Ba2BiInS5 (Cmc2_1)
functional: r2SCAN and r2SCAN+rVV10
clamped-ion dielectric permittivity ε(∞): 6.25
ionic part of the relative permittivity: 17.2
RI: 2.50
refractive index anisotropy (Δn): 0.236
optical reflectivity at photon energies below E_g: 0.184
electronic polarizability: 37.2 Å³ per formula unit

MgNiO2 (I4_1/amd)
functional: HSE
clamped-ion dielectric permittivity ε(∞): 3.98
RI: 1.99
refractive index anisotropy (Δn): 0.081
optical reflectivity at photon energies below E_g: 0.110
electronic polarizability: 4.37 Å³ per formula unit